Calculated properties

r²SCAN-L run on orthorhombic SrIn₂O₄ (strontium indium oxide) (Ama2, No. 40), (001) plane strained biaxially by +0.75% finished: hole mass (harmonic mean over directions) = 1.288 m_e
mBJ run on Ba2ScAgO4 (P4/mmm) finished: hole mass (harmonic mean over directions) = 1.162 m_e
r²SCAN+D3(BJ) run on trigonal ordered Hf₀.₈Ti₀.₂SSe (P3m1, No. 156) (remark: doubtful: the gap is so narrow that the bands may be inverted) finished: hole mass (harmonic mean over directions) = 0.277 m_e
HSE run on 2H delafossite silver aluminium oxide, [0001]–[112̄0] shear strain: +6.75% (remark: doubtful: two programs disagree under PBEsol) finished: hole mass (harmonic mean over directions) = 3.470 m_e